First-principles data

cubic aluminum antimonide (temperature: 300, mass of: Sb, mass: 209.0) was studied in Boltzmann equation in r2SCAN+rVV10, with Sb's mass set to 209, where its mean lattice thermal conductivity at 300 K by the Boltzmann equation in r2SCAN, with one element's mass changed equals 45.58 W/(m K), its lattice thermal conductivity in its best direction at 300 K by the Boltzmann equation in r2SCAN, with one element's mass changed equals 45.58 W/(m K), its lattice thermal conductivity in its worst direction at 300 K by the Boltzmann equation in r2SCAN, with one element's mass changed equals 45.58 W/(m K), its ratio of the best direction's lattice thermal conductivity to the worst's at 300 K by the Boltzmann equation in r2SCAN, with one element's mass changed equals 1.00, its mean lattice thermal conductivity with one isotope of each element at 300 K by the Boltzmann equation in r2SCAN, with one element's mass changed equals 48.68 W/(m K) and its mean width of the phonons, as a share of their frequency, at 300 K by the Boltzmann equation in r2SCAN, with one element's mass changed equals 0.20 %.

Within Boltzmann equation in r2SCAN+rVV10, with Ba's mass set to 39, rhombohedral Cs₂Ba₄Zn₅Sn₂₉ in No. 146 (temperature: 300, mass of: Ba, mass: 39.0) is found to have a mean lattice thermal conductivity at 300 K by the Boltzmann equation in r2SCAN, with one element's mass changed of 0.43 W/(m K), a lattice thermal conductivity in its best direction at 300 K by the Boltzmann equation in r2SCAN, with one element's mass changed of 0.43 W/(m K), a lattice thermal conductivity in its worst direction at 300 K by the Boltzmann equation in r2SCAN, with one element's mass changed of 0.42 W/(m K), a ratio of the best direction's lattice thermal conductivity to the worst's at 300 K by the Boltzmann equation in r2SCAN, with one element's mass changed of 1.03, a mean lattice thermal conductivity with one isotope of each element at 300 K by the Boltzmann equation in r2SCAN, with one element's mass changed of 0.43 W/(m K) and a mean width of the phonons, as a share of their frequency, at 300 K by the Boltzmann equation in r2SCAN, with one element's mass changed of 4.00 %.

MnAlSi in I4mm (temperature: 300, grain: 20, mass of: Mn, mass: 186.2) was studied in Boltzmann equation in r2SCAN+rVV10, with Mn's mass set to 186.2, where its mean lattice thermal conductivity at 300 K by the Boltzmann equation in r2SCAN, with one element's mass changed equals 23.11 W/(m K), its lattice thermal conductivity in its best direction at 300 K by the Boltzmann equation in r2SCAN, with one element's mass changed equals 23.72 W/(m K), its lattice thermal conductivity in its worst direction at 300 K by the Boltzmann equation in r2SCAN, with one element's mass changed equals 21.88 W/(m K), its ratio of the best direction's lattice thermal conductivity to the worst's at 300 K by the Boltzmann equation in r2SCAN, with one element's mass changed equals 1.08, its mean lattice thermal conductivity with one isotope of each element at 300 K by the Boltzmann equation in r2SCAN, with one element's mass changed equals 23.18 W/(m K) and its mean width of the phonons, as a share of their frequency, at 300 K by the Boltzmann equation in r2SCAN, with one element's mass changed equals 0.85 %.

tetragonal Mg₂HgCdS₄ in No. 121 (temperature: 300, mass of: Cd, mass: 173.0) was studied in Boltzmann equation in r2SCAN, with Cd's mass set to 173, where its mean lattice thermal conductivity at 300 K by the Boltzmann equation in r2SCAN, with one element's mass changed equals 3.92 W/(m K), its lattice thermal conductivity in its best direction at 300 K by the Boltzmann equation in r2SCAN, with one element's mass changed equals 4.82 W/(m K), its lattice thermal conductivity in its worst direction at 300 K by the Boltzmann equation in r2SCAN, with one element's mass changed equals 2.11 W/(m K), its ratio of the best direction's lattice thermal conductivity to the worst's at 300 K by the Boltzmann equation in r2SCAN, with one element's mass changed equals 2.28, its mean lattice thermal conductivity with one isotope of each element at 300 K by the Boltzmann equation in r2SCAN, with one element's mass changed equals 3.99 W/(m K) and its mean width of the phonons, as a share of their frequency, at 300 K by the Boltzmann equation in r2SCAN, with one element's mass changed equals 2.11 %.

high-pressure cubic palladium(II) fluoride (temperature: 300, mass of: Pd, mass: 54.9) was studied in Boltzmann equation in r2SCAN, with Pd's mass set to 54.9 (remark: without scattering by spins), where its mean lattice thermal conductivity at 300 K by the Boltzmann equation in r2SCAN, with one element's mass changed equals 10.61 W/(m K), its lattice thermal conductivity in its best direction at 300 K by the Boltzmann equation in r2SCAN, with one element's mass changed equals 10.61 W/(m K), its lattice thermal conductivity in its worst direction at 300 K by the Boltzmann equation in r2SCAN, with one element's mass changed equals 10.61 W/(m K), its ratio of the best direction's lattice thermal conductivity to the worst's at 300 K by the Boltzmann equation in r2SCAN, with one element's mass changed equals 1.00, its mean lattice thermal conductivity with one isotope of each element at 300 K by the Boltzmann equation in r2SCAN, with one element's mass changed equals 10.71 W/(m K) and its lattice thermal conductivity along a at 300 K by the Boltzmann equation in r2SCAN, with one element's mass changed equals 10.61 W/(m K).

orthorhombic Cs₃VTe₄ in No. 62 (temperature: 300, mass of: Cs, mass: 39.1) was studied in Boltzmann equation in r2SCAN+rVV10, with Cs's mass set to 39.1, where its mean lattice thermal conductivity at 300 K by the Boltzmann equation in r2SCAN, with one element's mass changed equals 0.18 W/(m K), its lattice thermal conductivity in its best direction at 300 K by the Boltzmann equation in r2SCAN, with one element's mass changed equals 0.19 W/(m K), its lattice thermal conductivity in its worst direction at 300 K by the Boltzmann equation in r2SCAN, with one element's mass changed equals 0.17 W/(m K), its ratio of the best direction's lattice thermal conductivity to the worst's at 300 K by the Boltzmann equation in r2SCAN, with one element's mass changed equals 1.15, its mean lattice thermal conductivity with one isotope of each element at 300 K by the Boltzmann equation in r2SCAN, with one element's mass changed equals 0.18 W/(m K) and its mean width of the phonons, as a share of their frequency, at 300 K by the Boltzmann equation in r2SCAN, with one element's mass changed equals 7.20 %.

Within Boltzmann equation in r2SCAN, with Be's mass set to 65.4, Be3WN4 in Pmn21 (temperature: 300, mass of: Be, mass: 65.4) is found to have a mean lattice thermal conductivity at 300 K by the Boltzmann equation in r2SCAN, with one element's mass changed of 22.35 W/(m K), a lattice thermal conductivity in its best direction at 300 K by the Boltzmann equation in r2SCAN, with one element's mass changed of 23.03 W/(m K), a lattice thermal conductivity in its worst direction at 300 K by the Boltzmann equation in r2SCAN, with one element's mass changed of 21.35 W/(m K), a ratio of the best direction's lattice thermal conductivity to the worst's at 300 K by the Boltzmann equation in r2SCAN, with one element's mass changed of 1.08, a mean lattice thermal conductivity with one isotope of each element at 300 K by the Boltzmann equation in r2SCAN, with one element's mass changed of 22.59 W/(m K) and a mean width of the phonons, as a share of their frequency, at 300 K by the Boltzmann equation in r2SCAN, with one element's mass changed of 1.14 %.

Within Boltzmann equation in r2SCAN, with Sr's mass set to 137.3, monoclinic SrB₆O₄N₄ in No. 15 (temperature: 300, mass of: Sr, mass: 137.3) is found to have a mean lattice thermal conductivity at 300 K by the Boltzmann equation in r2SCAN, with one element's mass changed of 9.05 W/(m K), a lattice thermal conductivity in its best direction at 300 K by the Boltzmann equation in r2SCAN, with one element's mass changed of 18.77 W/(m K), a lattice thermal conductivity in its worst direction at 300 K by the Boltzmann equation in r2SCAN, with one element's mass changed of 2.59 W/(m K), a ratio of the best direction's lattice thermal conductivity to the worst's at 300 K by the Boltzmann equation in r2SCAN, with one element's mass changed of 7.24, a mean lattice thermal conductivity with one isotope of each element at 300 K by the Boltzmann equation in r2SCAN, with one element's mass changed of 11.19 W/(m K) and a mean width of the phonons, as a share of their frequency, at 300 K by the Boltzmann equation in r2SCAN, with one element's mass changed of 1.72 %.